Computed values

With r2SCAN+rVV10, we obtain for orthorhombic cesium platinum sulfide (Cs2Pt3S4) (space group Fmmm) a density of 6.89 g cm⁻³, an energy above the convex hull of competing phases of -18 meV per atom and an E_coh per atom of 4.46 eV atom⁻¹.
Calculations on K2Co2O5 (space group C2/m) with r2SCAN+U yield an enthalpy of formation of -1.22 eV atom⁻¹.
Calculations on K2TlCl3 (space group Cmmm) with PBE0 yield a calculated band gap of 5.34 eV.
Calculations on RbTlO2 (space group R-3m) with r2SCAN+rVV10 yield a mean atomic volume of 16.6 A^3/atom.
With r2SCAN+rVV10, we obtain for NaLi2As (space group Fm-3m) a mean atomic volume of 16.2 A^3/atom.
Calculations on PaPt2Ga (space group P63/mmc) with r2SCAN yield an enthalpy of formation of -1.00 eV atom⁻¹.
Calculations on cubic lithium chromium germanide (LiCrGe) (space group F-43m) with PBE yield a net magnetic moment μ of 1.00 μB/atom.
Calculations on CaY2HfO6 (space group R3) with r2SCAN yield an enthalpy of formation of -3.71 eV atom⁻¹.
Calculations on monoclinic K4O(CO3) (space group C2/m) with r2SCAN yield an enthalpy of formation of -1.64 eV atom⁻¹.
With PBE, we obtain for orthorhombic rubidium sodium gold oxide (RbNa2AuO2) (space group Pnnm) a density of 5.02 g cm⁻³, an energy above the convex hull of competing phases of -11 meV per atom and an E_coh per atom of 3.11 eV atom⁻¹.
Calculations on rhombohedral K2TiTeO6 (space group R3) with PBE yield a net magnetic moment μ of 0.00 μB/atom.
Calculations on orthorhombic Be7B3O7N3 (space group Pmm2) with PBE yield a net magnetic moment μ of 0.00 μB/atom.
Calculations on trigonal sodium cobalt aluminum oxide (Na3Co2AlO6) (space group P-3m1) with r2SCAN yield a net magnetic moment μ of 0.00 μB/atom.
With r2SCAN, we obtain for hexagonal cesium gold antimonide (CsAuSb) (space group P6_3/mmc) a bulk modulus K of 32 GPa.
Calculations on triclinic Nb2I2Br5Cl (space group P1) with HSE06 yield a calculated band gap of 1.52 eV.
With r2SCAN+U, we obtain for tetragonal sodium actinium vanadium oxide (Na2Ac2V3O10) (space group I4/mmm) a maximum local magnetic moment of 0.76 μ_B and a FM stabilisation energy against the most favourable competing order of -46 meV per magnetic atom.
Calculations on orthorhombic CaNiSbH (space group Pnma) with r2SCAN (remark: the magnetic order is undecided) yield a net magnetic moment μ of 0.04 μB/atom.
Calculations on monoclinic lithium cobalt iron oxide (Li3Co2Fe2O8) (space group C2/m) with r2SCAN+U yield a density of 4.69 g cm⁻³ and an energy above the convex hull of competing phases of 67 meV per atom.
Calculations on orthorhombic TaI2Br3 (space group Pmmn) with rev-vdW-DF2 yield a density of 4.64 g cm⁻³ and an energy above the convex hull of competing phases of 63 meV per atom.
Calculations on BeCoO2 (space group P41212) with r2SCAN+U yield an enthalpy of formation of -2.08 eV atom⁻¹.
Calculations on KAu2SbP2 (space group C2/c) with r2SCAN+rVV10 yield a density of 7.18 g cm⁻³ and an E_coh per atom of 3.35 eV atom⁻¹.
Calculations on monoclinic potassium silver fluoride (KAg2F7) (space group C2) with PBEsol yield a net magnetic moment μ of 0.00 μB/atom.
With PBE, we obtain for monoclinic boroethane (space group P2_1/c) (NM calculation) a density of 0.43 g cm⁻³ and an E_coh per atom of 3.30 eV atom⁻¹. Measurements on B2H6 (phase not stated) find a density of 0.577 g/cm³ (90 K, solid).
With r2SCAN, we obtain for cubic magnesium rhodium oxide (Mg6RhO8) (space group Fm-3m) (remark: the magnetic order is undecided) a maximum local magnetic moment of 0.58 μ_B, a magnetization of 0.00 T and a FM stabilisation energy against the most favourable competing order of 0.0 meV per magnetic atom.
Calculations on orthorhombic titanium nitride bromide (space group Pca2_1) (gap: HSE06, wavelength: 589, thickness: 500) with r2SCAN+rVV10 with independent particles and HSE06's gap, where absorption reaches 1 per μm (remark: by direct transitions alone, 0.24 eV above the indirect gap) yield an absorption onset (α = 1 μm⁻¹) of 3.01 eV.
Calculations on hexagonal intermetallic ZrNi3Be2 (space group P-62m) with r2SCAN yield a net magnetic moment μ of 0.00 μB/atom.
With HSE06, we obtain for double perovskite K2NaGaF6 a calculated band gap of 8.54 eV.
With r2SCAN, we obtain for tetragonal lanthanum copper hydride (LaCuH) (space group P4/mmm) a net magnetic moment μ of 0.08 μB/atom.
With r2SCAN+D4, we obtain for triclinic Si3H7O2(OH) (space group P1) an enthalpy of formation of -0.87 eV atom⁻¹.
Calculations on Hf2W2C3N (space group P63/mmc) with PBE yield a net magnetic moment μ of 0.00 μB/atom.
With PBEsol, harmonic, we obtain for Lu3O4Cl (space group Cm) a PBEsol frequency of the lowest zone-center optical mode (imaginary given as negative) of 91 cm^-1, a PBEsol wavenumber of the highest mode at q = 0 with no LO-TO correction of 563 cm^-1, a minimum phonon wavenumber over wave vectors that double the unit cell (DFT-PBEsol, negative when imaginary) of 44 cm^-1, a GGA-PBEsol frequency of the leading phonon instability (negative, 0 if absent) of 0 cm^-1, a maximum phonon frequency (PBEsol) of 618 cm^-1 and an average phonon frequency (PBEsol) of 284 cm^-1.
Calculations on hexagonal Ag3NiSeF3 (space group P6_3) with r2SCAN yield a net magnetic moment μ of 0.25 μB/atom.